First-principles data

r2SCAN meta-GGA predicts that a (213̄0)-oriented surface of MnFe₅ intermetallic (P6₃mc) has a work function of 4.0 eV.

r2SCAN meta-GGA gives a (0001)-oriented surface of Ti₂Pb intermetallic (P6₃/mmc) a work function of 3.6 eV.

r2SCAN meta-GGA predicts that a (130)-oriented surface of lutetium iron silicide (LuFe₄Si₂) (Pnnm) has a work function of 4.2 eV.

r2SCAN meta-GGA predicts that a (041)-oriented surface of tantalum cobalt boride (Ta₃CoB₃) (Cmcm) has a work function of 4.2 eV.